Calculated properties

compound; space group; case; theory; result
h-BN; -; B-site Mn; DD-RSH-CAM; "distance from the Mn atom to its nearest neighbour, N (charge +1) 1.81 Å; displacement of the Mn atom from the lattice site (charge +1) 1.00 Å; distance from the Mn atom to its nearest neighbour, N (charge 0) 1.81 Å; displacement of the Mn atom from the lattice site (charge 0) 1.02 Å; distance from the Mn atom to its nearest neighbour, N (charge -1) 1.94 Å; displacement of the Mn atom from the lattice site (charge -1) 1.12 Å"
ordered In0.125Al0.875N; Cm; Al-site Mn, alloy with ordered site occupancy, 4b crystallographic site with 4 adjacent nitrogen atoms, 1.90 Å away on average; r²SCAN; "distance from the Mn atom to its nearest neighbour, N (charge -1) 2.06 Å; displacement of the Mn atom from the lattice site (charge -1) 0.04 Å"
α-Si3N4; -; Si-site Mn, 6c site, 4-fold coordinated by nitrogen, average site–N distance 1.74 Å; HSE; "distance from the Mn atom to its nearest neighbour, N (charge +1) 1.75 Å; displacement of the Mn atom from the lattice site (charge +1) 0.14 Å; distance from the Mn atom to its nearest neighbour, N (charge 0) 1.77 Å; displacement of the Mn atom from the lattice site (charge 0) 0.14 Å; distance from the Mn atom to its nearest neighbour, N (charge -1) 1.85 Å; displacement of the Mn atom from the lattice site (charge -1) 0.08 Å"
wurtzite AlN; P63mc; Mn on Al's site; DD-RSH-CAM; "distance from the Mn atom to its nearest neighbour, N (charge +2) 1.87 Å; displacement of the Mn atom from the lattice site (charge +2) 0.02 Å; distance from the Mn atom to its nearest neighbour, N (charge +1) 1.91 Å; displacement of the Mn atom from the lattice site (charge +1) 0.05 Å; distance from the Mn atom to its nearest neighbour, N (charge 0) 1.92 Å; displacement of the Mn atom from the lattice site (charge 0) 0.01 Å"
hexagonal GaN; -; Ga-site Mn; HSE; "distance from the Mn atom to its nearest neighbour, N (charge +2) 1.81 Å; displacement of the Mn atom from the lattice site (charge +2) 0.02 Å; distance from the Mn atom to its nearest neighbour, N (charge +1) 1.88 Å; displacement of the Mn atom from the lattice site (charge +1) 0.03 Å; distance from the Mn atom to its nearest neighbour, N (charge 0) 1.95 Å; displacement of the Mn atom from the lattice site (charge 0) 0.02 Å"